Within r2SCAN+rVV10, titanium orthosilicate [Cmmm, no. 65] is found to have a volume of 9 Å^3/atom.